DFT results

Crystal & Symmetry & Theory & Formation enthalpy [eV per atom] \\
\hline
Ni4Pd3Pt & I4/mmm & DFT-r2SCAN & 0.0 \\